CdGaSiN3 [Cc] / HSE / calculated energy gap: 2.93 eV